r²SCAN gives orthorhombic As₃In₄N (space group Amm2) a lattice parameter a of 4.110 Å, a cell parameter along the b axis of 8.280 Å and a unit cell dimension c of 11.68 Å.
HSEsol gives the (11-20) surface of SrAlSiH (space group P3m1) (8.4 Å film) a theoretical Eg^dir of 1.328 eV.
r²SCAN gives ScNbFeGe2 (space group C2/m) (remark: doubtful: the average over energy may be far from the value at the Fermi level itself, and can even change the other way) an electronic DOS in a window of about ±0.4 eV centered on the Fermi energy of 0.670 states/eV per atom.
r²SCAN predicts that the (100) surface of BaAuZnGa2 (space group I-4m2) (9.2 Å film) has an electronic DOS in a window of about ±0.2 eV centered on the Fermi energy of 0.538 states/eV per atom.
PET-OMAD-S (machine-learned potential) gives a neutral vacancy on the arsenic sublattice (VAs) (site 2 of 2) in monoclinic Al₄As₃N (space group C2) (48-atom cell, from the pure elements) an energy of formation of 1.1 eV.
rMS-RPBEl predicts that monoclinic ordered SiS₀.₅Se₁.₅ (space group Cm) (remark: doubtful: it includes the strain energy of another functional's geometry) has a ΔEf of -0.5 eV per atom.
rev-vdW-DF2 gives monoclinic Ag₂HgSSe₃Sn (space group Cm) a theoretical electronic gap between occupied and empty levels of 0.000 eV.
HSE12 predicts that trigonal AlGe₂Nd (space group P3̄m1) (remark: doubtful: it relaxed to a cell whose proportions differ from the given one's by over 8%) has a magnetic moment of 1.0 Bohr magnetons per atom.
GGA-PBEsol gives tetragonal Bi₂CuU(100) (space group P4/nmm) (4.5 Å film) (remark: not the ground state) a specific surface energy of 0.8 J/m^2.
GGA-PBEsol predicts that orthorhombic MnNi₆Pd₅ (space group Pmm2) has a lattice parameter a of 2.650 Å, a cell parameter along the b axis of 4.218 Å, a unit cell dimension c of 13.41 Å, a D_calc of 10.40 g cm⁻³, an average nearest-neighbor distance of 2.523 Å and an average distance from Pd to its 12 nearest neighbors of 2.637 Å.
SOGGA gives tetragonal HfNTa₂ (space group P4/nmm) (remark: doubtful: it includes the strain energy of another functional's geometry) a ΔEf of -0.9 eV per atom.
GGA-PBEsol gives monoclinic CdHgS₃Zn (space group P2₁) (remark: without LO-TO splitting) a top zone-centre optical mode of 315 1/cm.
HSEsol predicts that orthorhombic Co₄FeIr(110) (space group Pmmm) (8.2 Å film) (remark: not the ground state) has a theoretical band gap of 0.0 eV.
HSE gives a neutral vacancy on the oxygen sublattice (VO) (site 1 of 2) in rhombohedral HfIn₂MgO₆ (space group R3) (40-atom cell, from the pure elements) (remark: doubtful: it includes the strain energy of another functional's geometry) an energy of formation of 4.5 eV.
r²SCAN predicts that tin substituting for gallium (SnGa) (next to 4 Sb) in orthorhombic AsGa₂In₂Sb₃ (space group Amm2) (25% Sn) has a lattice parameter a of 4.490 Å, a cell parameter along the b axis of 8.924 Å, a unit cell dimension c of 12.61 Å, a ⟨dNN⟩ (dopant site, 4-fold coordination) of 2.827 Å and a relative change in volume per atom of 4.127 %.
PBEsol+D3(BJ) gives Sb substituting for S (site 3 of 3) in Hg5ZnS3Se3 (space group P3m1) (1 in 9) (remark: doubtful: it includes the strain energy of another functional's geometry) a substitution energy of 2.0 eV.
HSE gives tetragonal Cu₈Ni (space group I4/mmm) an electronic DOS in a window of about ±0.2 eV centered on the Fermi energy of 0.217 states/eV per atom.
GGA-PBEsol gives hexagonal Al₃Ca₃Sn₂Zn (space group P6̄2m) a c33 of 91.40 GPa, a c44 of 46.84 GPa, a Poisson's ratio from the Hill-averaged bulk and shear moduli of 0.224, a longitudinal wave velocity of the polycrystalline aggregate of 5.026 km/s, a vt (polycrystal) of 2.997 km/s and a Debye temperature from elastic constants of 349.1 K.
DFT-LDA gives a neutral Mg vacancy (site 2 of 2) in MgZnO2 (space group P-421m) (32-atom cell) a total magnetic moment per cell of 2 μB and a highest spin moment of any atom of 0.469 μB.
HSE gives orthorhombic F₅InTi (space group Imm2) a theoretical band gap of 2.3 eV.
GGA-PBEsol gives Hf2Zr2TaNb3Sn4 (space group C2) (remark: doubtful: the cell and its end members may not have kept one structure) a mixing enthalpy with respect to I4mm HfZrNb₂Sn₂ and I4mm HfZrTa₂Sn₂ of 0.328 meV atom⁻¹.
GGA-PBEsol predicts that trigonal F₆Mn₂Sr (space group P3̄1m) has a bulk elastic modulus of 66 GPa.
r²SCAN gives a neutral antimony self-interstitial (Sbᵢ) in hexagonal Al₃AsSb₂ (space group P6₃mc) (48-atom cell) (remark: doubtful: the moment doesn't fit the electron count, so bands are partly filled on this k-mesh) a total magnetic moment per cell of 0.778 μB and a highest spin moment of any atom of 0.067 μB.
r²SCAN predicts that monoclinic Au₆La(001) (space group C2/c) (8.9 Å film) has a vacuum work function of 4.8 eV.
HSEsol predicts that indium substituting for silicon (InSi) (4-fold site) in orthorhombic Ce₂Si₇ (space group Cmmm) (1 in 28) has an electronic DOS in a window of about ±0.4 eV centered on the Fermi energy of 0.566 states/eV per atom.
r²SCAN predicts that CoPt7 (space group Fm-3m) has a ΔEf of -0.1 eV per atom.
HSE03 predicts that phosphorus substituting for selenium (PSe) (site 1 of 5) in trigonal Pt₄SSe₅Te₂ (space group P3m1) (1 in 15) has an electronic DOS in a window of about ±0.4 eV centered on the Fermi energy of 0.195 states/eV per atom.
r²SCAN predicts that a (110) film of Co3Pt2Al (about 8 Å thick ({110} on the underlying tetragonal axes)) has a magnetic moment of 1.0 Bohr magnetons per atom.
r²SCAN predicts that a neutral hydrogen interstitial (Hᵢ) in cubic In₂NSc₆ (space group Fm3̄m) (36-atom cell) has an electronic DOS in a window of about ±0.4 eV centered on the Fermi energy of 0.892 states/eV per atom.
PET-OMat-S (machine-learned potential) predicts that monoclinic AgKMgSe₂ (space group P2/c) has a ΔEf of -0.9 eV per atom.
optB86b-vdW gives Cd substituting for Ag (site 2 of 2) in Mg4Ag3Ga (space group P4/mmm) (1 in 12) (remark: doubtful: it includes the strain energy of another functional's geometry) a substitution energy of 0.3 eV.
WC gives iron substituting for nickel (FeNi) (10-fold site) in hexagonal Ga₂LaNi₄Zr (space group P6̄m2) (25% Fe) an electronic DOS in a window of about ±0.4 eV centered on the Fermi energy of 0.940 states/eV per atom, a spin polarisation near the Fermi level of -26.00 %, a total magnetic moment per cell of 2.227 μB and a highest spin moment of any atom of 2.327 μB.